Computed values

[r2SCAN] Cu₂GdSi₂ [No. 139]: closest Si–Si contact distance = 2.36 Å, closest Cu–Si contact distance = 2.38 Å, closest Gd–Si contact distance = 3.06 Å
[r2SCAN] ScYCF₂ [No. 156]: closest Sc–F contact distance = 2.26 Å, closest Y–F contact distance = 2.33 Å, closest Sc–C contact distance = 2.38 Å
[r2SCAN] AlTaO₄ (aluminum tantalate) [No. 65]: closest Al–O contact distance = 1.93 Å, closest Ta–O contact distance = 1.97 Å
[r2SCAN] CuFeSb [No. 12]: closest Fe–Cu contact distance = 2.47 Å, closest Fe–Sb contact distance = 2.66 Å
[r2SCAN] Al₅Mn₂Ta [No. 139]: closest Mn–Al contact distance = 2.57 Å, closest Ta–Al contact distance = 2.75 Å
[r2SCAN+rVV10] C₁₆H₁₇BrClNO₂ [No. 2]: closest H–O contact distance = 0.98 Å, closest C–H contact distance = 1.08 Å, closest C–O contact distance = 1.23 Å, closest C–C contact distance = 1.33 Å, closest C–N contact distance = 1.35 Å, closest C–Cl contact distance = 1.82 Å
[r2SCAN] MgCa₂SbO₆ [No. 14]: closest Sb–O contact distance = 1.97 Å, closest Mg–O contact distance = 2.06 Å, closest Ca–O contact distance = 2.35 Å
[r2SCAN] ZnAgPtMg [No. 216]: closest Ag–Zn contact distance = 2.72 Å, closest Mg–Pt contact distance = 2.72 Å
[r2SCAN] Ru₃Hf₃SiP₂ [No. 189]: closest Ru–P contact distance = 2.47 Å, closest Ru–Si contact distance = 2.47 Å, closest Hf–P contact distance = 2.70 Å
[r2SCAN] AgLi₃O₃ [No. 136]: closest Li–O contact distance = 1.91 Å, closest Ag–O contact distance = 1.98 Å
[r2SCAN] ZnAuSr [No. 187]: closest Au–Zn contact distance = 2.61 Å, closest Sr–Au contact distance = 3.37 Å
[r2SCAN] Ba2UO2N2 [I4/mmm]: closest U–N contact distance = 2.14 Å, closest U–O contact distance = 2.19 Å, closest Ba–O contact distance = 2.67 Å
[r2SCAN] HfNbAg2Ge4 [P4mm]: closest Ag–Ag contact distance = 2.68 Å, closest Ge–Ge contact distance = 2.68 Å, closest Ag–Ge contact distance = 2.74 Å, closest Hf–Ge contact distance = 2.77 Å, closest Nb–Ge contact distance = 2.77 Å
[r2SCAN+rVV10] Cs4CePm3S8 [R-3m]: closest Pm–S contact distance = 2.85 Å, closest Ce–S contact distance = 2.87 Å, closest Cs–S contact distance = 3.48 Å
[r2SCAN] V₂TaP [No. 63]: closest V–P contact distance = 2.35 Å, closest Ta–P contact distance = 2.57 Å
[r2SCAN+U] CuLi₄TeO₆ [No. 5]: closest Te–O contact distance = 1.91 Å, closest Cu–O contact distance = 1.99 Å, closest Li–O contact distance = 2.03 Å
[r2SCAN] SnK [No. 142]: closest Sn–Sn contact distance = 2.96 Å, closest K–Sn contact distance = 3.70 Å
[r2SCAN] TiGdGe [No. 139]: closest Ti–Ge contact distance = 2.76 Å, closest Gd–Ge contact distance = 3.01 Å
[r2SCAN] Bi₄PtPd₂ [No. 166]: closest Pd–Pt contact distance = 2.79 Å, closest Pd–Bi contact distance = 2.80 Å, closest Pt–Bi contact distance = 2.90 Å
[r2SCAN] Tl₃SeO₄F [No. 215]: closest Se–O contact distance = 1.65 Å, closest Tl–F contact distance = 2.84 Å, closest Tl–O contact distance = 2.84 Å
[r2SCAN] FeNi4Cu3 [I4/mmm]: closest Fe–Ni contact distance = 2.46 Å, closest Ni–Cu contact distance = 2.46 Å
[r2SCAN+rVV10] Bi₄Sr₁₂PN₃ [No. 229]: closest Sr–N contact distance = 2.50 Å, closest Sr–P contact distance = 2.83 Å, closest Sr–Bi contact distance = 3.77 Å
[r2SCAN+U+rVV10] Zn₂CuCl₆ [No. 15]: closest Cu–Cl contact distance = 2.25 Å, closest Zn–Cl contact distance = 2.26 Å
[r2SCAN+U] RbCuF₃ (rubidium copper trifluoride) [No. 140]: closest Cu–F contact distance = 1.88 Å, closest Rb–F contact distance = 2.91 Å